Calculated properties

DFT (r2SCAN) run on Os₅NiNb₂ (Pmmn, No. 59) finished: magnetic moment = 0.00 μB/atom
DFT (r2SCAN) run on Ni3BiSbSe2 (R-3m) finished: magnetic moment = 0.00 μB/atom
hybrid DFT (HSE06) run on Hg₃TeS₂ (C2, No. 5) finished: calculated smallest direct band-gap energy E_g,dir = 1.38 eV
r2SCAN+U run on MnCrO₄H₂ (P1, No. 1) finished: E_form = -1.79 eV/atom
r2SCAN+D4 run on P₄TeS₄ (P1, No. 1) finished: ρ = 2.58 g/cm3
DFT (r2SCAN) run on LiB3O5 (Cmc21) finished: magnetic moment = 0.00 μB/atom
DFT (r2SCAN) run on Pu₃Si (Pm3̄m, No. 221) finished: magnetic moment = 4.39 μB/atom
hybrid DFT (HSE06) run on AgRb₃O₂ (Ibam, No. 72) finished: calculated smallest direct band-gap energy E_g,dir = 2.93 eV
G₀W₀@r2SCAN run on Li2TiO3 (P3112) finished: minimum direct gap from r²SCAN-based G₀W₀ = 4.76 eV, difference between the direct and fundamental band gaps (G0W0 from r2SCAN) = 0.17 eV
r2SCAN+rVV10 run on LiClO₄·H₂O (P1, No. 1) finished: ρ = 1.93 g/cm3, signed distance to the hull of all other phases (positive above) = 67 meV atom⁻¹, E_coh per atom = 3.23 eV/atom
DFT-PBE run on LaTeBr (P21/c) finished: calculated smallest direct band-gap energy E_g,dir = 1.85 eV
r2SCAN+rVV10 run on GaScRb₂Cl₆ (I4/m, No. 87) finished: magnetic moment = 0.00 μB/atom